Simulation summary

Ru (ruthenium) in P6$_{3}$/mmc, adsorbed atomic S on the (0001) surface, unreconstructed stepped (01-19), A/B alternating step sequence, 10.5 Å mean terrace width, fcc-hollow S at the A step (close-packed, square microfacet) every 8.1 Å along the step, bonded to 1 foot and 2 terrace Ru by GGA-PBEsol (remark: not checked against measurements; on a coarse k-mesh; may be a saddle) => site energy referenced to the most favourable position at the step 0.53 eV
Cu (copper) in Fm-3m, adsorbed atomic B on the (111) surface, B at the square-microfacet, close-packed A step of an unreconstructed (557) surface (terraces 12.4 Å wide), hcp hollow, one B per 7.6 Å of step edge, with 1 Cu neighbours on the terrace and 2 at the step edge by GGA-PBEsol (remark: not checked against measurements; on a coarse k-mesh; may be a saddle) => site energy referenced to the most favourable position at the step 1.09 eV
Ir (iridium) in Fm-3m, adsorbed atomic O on the (111) surface, (332) stepped surface, unreconstructed, close-packed B-type step with triangular microfacet, terrace width 12.5 Å, O in the step hcp site, 8.1 Å of step per O, coordination 2 terrace Ir + 1 step-edge Ir by GGA-PBEsol (remark: not checked against measurements; on a coarse k-mesh; may be a saddle) => site energy referenced to the most favourable position at the step 0.77 eV